Calculated properties

[PBEsol ΔSCF on HSE06 geometries] SiO₂/GaN structure with polar interfaces, O atom (bonded to 3 Ga at 1.91 to 1.95 Å; 0.3 Å from the defect's centre; 1.4 Å into the GaN from the interface at the Ga face (0001) of GaN) at an N vacancy (charge -1; 1.3 Å into the GaN from the interface at the Ga face (0001) of GaN) in a stack (remark: atoms' shifts narrowly missed their lab check; one small model of the interface; atoms move off their sites): change in the same atom's O 1s binding energy on introducing the defect = 0.43 eV, initial-state part of the defect-induced O 1s BE shift (same atom, with vs. without the defect) = 1.45 eV, O 1s chemical shift due to final-state effects, relative to the same atom in the defect-free system = -1.02 eV
[r2SCAN with HSE06 band edges] rhombohedral BaTiO3 [R3m], Mg on Ba's site, in the growth that favours it most, with chemical potentials relative to the elements of -4.85 eV for Mg and -5.66 eV for Ba (remark: not checked against measurements): defect formation energy of the +2 charge state for EF at the valence band edge = 0.27 eV, defect formation energy of the 0 charge state for EF at the valence band edge = 1.88 eV, midgap formation energy = 1.88 eV
[rev-vdW-DF2] SiHF₃(ads) → SiHF₂(ads) + F(ads) on Ti₅Si₃(0001) with mixed Si/Ti termination (remark: this method missed its lab check; the program warned about an electronic state; the barrier may be too low, as DFT didn't follow the whole path; it probably has a faster way to split): energy barrier for the surface reaction from the adsorbed initial state = 0.21 eV, ETS − E(gas-phase reactant) = -1.68 eV
[ωB97X-D3(BJ)] the gas-phase protolysis Co(CH2CHCH2)(CO)3 + HN(CH3)2 → Co(N(CH3)2)(CO)3 + CH3CHCH2 (remark: a ground state's spin is unsure): change in entropy from reactants to products at 298 K and 1 bar = 51.3 J/(mol K), ΔZPE of reaction = -14.7 kJ/mol
[HSE06 at r2SCAN's lattice] CuAu-type In₀.₅Ga₀.₅As, Si_{In}-V_{Ga} associate, In and Ga in alternate (001) planes (the real alloy is mostly random), charge -2, C1 symmetry, local vibrational mode: the highest of 3: harmonic vibrational frequency (64-site supercell, single k-point) = 389 1/cm
[hybrid DFT (HSE06)] cubic boron monophosphide, Ag_{B}: E_ZPL (hole capture, initial charge -1) = 1.06 eV, lattice reorganization energy λ (h⁺ capture, initial q = -1) = 0.10 eV, average vibrational quantum for hole capture by a center of charge -1 = 81 meV, lower-bound Huang-Rhys factor for capture of a hole by the defect with charge -1 = 1.3, ΔEb (classical, nonradiative hole capture, q = -1) = 2.20 eV, PL peak position for radiative hole capture by the -1 charge state = 0.95 eV
[CCSD(T)//ωB97X-D3(BJ)] gas-phase dissociative electron attachment e⁻ + VH(vinyl)3 → VH(vinyl)2⁻ (rearranged) + C2H3 (remark: not checked against measurements; some of this molecule's thresholds have a large triples correction): thermochemical threshold at 0 K = 1.43 eV
[rev-vdW-DF2] subsurface oxygen occupying an interstitial position in Ir(100), 1.7 O atoms/nm², most stable site 2.15 to 4.3 Å deep (remark: the real surface reconstructs, unlike this one): O vibrational frequency (lowest of three modes, frozen lattice) = 598 1/cm, middle of the three vibrational frequencies of O (host atoms fixed) = 631 1/cm, ν_max(O) (highest of 3 modes, fixed host) = 635 1/cm
[TASK] an O vacancy near the interface of orthorhombic Hf0.5Zr0.5O2(100) on amorphous Al2O3, 2.8 Å into the orthorhombic Hf0.5Zr0.5O2 from interface 2, at a site bonded to 2 Hf + 2 Zr (remark: one site in one model; shallow levels aren't counted): stable charge state (EF at VBM of orthorhombic Hf₀.₅Zr₀.₅O₂) = 2 e, most stable charge state for EF at the conduction band minimum of orthorhombic Hf₀.₅Zr₀.₅O₂ = -2 e
[HSE06 on r2SCAN+rVV10 geometries] Ce-substituted Pbca Hf₀.₅Zr₀.₅O₂ (antipolar orthorhombic), Ce/(all cations) = 12.5%, clamped to the polar phase's (111) plane at +2% biaxial strain, in its own lowest orientation, one quasi-random Hf14Zr14Ce4O64 cell (remark: not checked against measurements): calculated energy gap (counting any defect levels) = 3.82 eV
[DFT-LDA] 8-formula-unit perovskite BaTiO₃ cell containing 1 La and 1 Li in place of Ba atoms, lowest arrangement found, stress-free, space group P4mm, pseudocubic axes a ≤ b ≤ c (remark: not checked against measurements; the cell is polar, so this may be a frozen ferroelectric's response; includes local shifts around the defects): ionic polarisation using formal charges = 22.8 μC/cm²
[DFT (r2SCAN)] zinc-doped germanium (Fd-3m) with a substitutional dopant concentration of 6.8×10²⁰ cm⁻³ (1.56 at.%), periodic array of neutral dopants, at the undoped r2SCAN lattice: mean stress-free linear lattice strain = -0.010 %, linear lattice strain per unit dopant concentration = -0.15 Å3
[RPBE//rev-vdW-DF2] an adlayer of RuCp on Al/Ru-terminated RuAl(110), 1.77 nm² cell (remark: not checked against measurements): mean formation energy per adsorbate at 0.6 per nm², against Ru(s), CH₄(g) and H₂(g) = 6.04 eV, mean formation energy per adsorbate at 1.1 per nm², against Ru(s), CH₄(g) and H₂(g) = 6.08 eV, mean formation energy per adsorbate at 1.7 per nm², against Ru(s), CH₄(g) and H₂(g) = 6.15 eV, mean formation energy per adsorbate at 2.3 per nm², against Ru(s), CH₄(g) and H₂(g) = 6.22 eV, mean formation energy per adsorbate at 2.8 per nm², against Ru(s), CH₄(g) and H₂(g) = 6.42 eV, mean formation energy per adsorbate at 3.4 per nm², against Ru(s), CH₄(g) and H₂(g) = 6.59 eV
[DFT (PBEsol)] amorphous InGaZnO4 with 6.9 OH per nm², band of the rock of SiH2 bonded to two O (mixed with the skeletal bend at SiH2 bonded to two O; one mode per cell) at the reacting site after the step O-SiH3* + H2O → O-SiH2(OH)* + H2 (earlier: SiH3(NiPr2) binds at O-H and loses NiPr2 as HNiPr2), 1.2 nm² cell (remark: not checked against measurements; one small patch, and a learned potential made the glass; the product may have lower forms; rough, from few k-points): IIR per cell (in-plane, x + y) = 18 km/mol
[DFT (r2SCAN)] amorphous In-Zn-O with In:Zn = 2:1, In atom (bonded to 5 O; to 6 O without the defect; 3.44 Å from the defect) at interstitial H (charge +1; as a hydroxyl; nearest metals Zn at 2.4 Å, In at 2.6 Å, Zn at 2.8 Å, In at 2.9 Å and In at 2.9 Å) (remark: not checked against measurements; a learned potential made the glass; without the cell's charged background, about 0.2 eV higher per unit of positive charge; with the core hole its sign may differ): In 1s binding energy shift in the initial-state approximation, relative to the In mean in the pristine film = 0.36 eV, initial-state In 1s core-level binding energy shift relative to the same atom in the defect-free structure = 0.06 eV
[DD-PBE0 on HSE06 geometries] wurtzite gallium(III) nitride [P6₃mc, #186], Li_{Ga}-S_{N} associate, charge 0, spin 1/2, about Cs symmetry, nucleus: S with 3 Ga at 2.23 to 2.25 Å and 1 Li at 2.25 Å, part of the defect, 3.19 Å from the atom with the most spin: ³³S NQCC = 8.00 MHz, net unpaired spin inside the atomic Voronoi polyhedron = 0.032 electrons